| crystal | symmetry | theory | remark | E_f [eV atom⁻¹] |
|---|---|---|---|---|
| NbHfO4 | P2_1/c | r2SCAN | doubtful: it includes the strain energy of another functional's geometry | -3.27 |
| ordered Ga1.5Al0.5BN3 | P3m1 | rev-vdW-DF2 | - | -0.16 |
| ordered CsPbBr1.5I1.5 | Pmmm | r2SCAN | - | -1.44 |
| MnFePd3Ni3 | P-4m2 | r2SCAN+rVV10 | doubtful: it includes the strain energy of another functional's geometry | -0.18 |